Simulation summary

At the r2SCAN meta-GGA level, C_i at the 90° Shockley partial in Si (Fd$\bar{3}$m) (Burgers vector 1/6⟨112⟩, line along ⟨110⟩, glide plane (111), core structure: glide set, with the double-period reconstruction, one defect per 15.4 Å of line) (remark: not checked against measurements) shows a charge transition level ε(+1/0) in the bulk, relative to the VBM of 0.12 eV and a charge transition level ε(0/-1) in the bulk, relative to the VBM of 0.69 eV.